Calculated properties

HF pathway for Si–O cleavage of the SiO_xN_y model cluster Si(NH2)3-OSiH3 in water, associative pathway, 3 additional explicit waters, etchant concentration 1 mol/L by DLPNO-CCSD(T)/CBS//B3LYP-D4 plus ωB97M-V/SMD solvation (remark: this method missed its lab check; probably overstates the barrier, as another protonated group would leave first) => ΔG‡ at 25 °C (maximum rise in G from the reactants or any prior on- or off-path minimum) 82.1 kJ mol⁻¹, log10(k_Eyring/s⁻¹) per bond at 25 °C with 1 mol/L etchant -1.6
the aqueous equilibrium [AsO2(HO2)2]⁻ + H2O2 + H2O ⇌ [As(HO2)3(OH)3]⁻, ligand, in any protonation state: peroxide by PBE0-D3(BJ)/SMD//B3LYP-D4 with 12 explicit outer waters (remark: not checked against measurements, and ωB97M-V/SMD's mean absolute error on binding constants is 1.8 log units) => log_10 K (25 °C) -3.2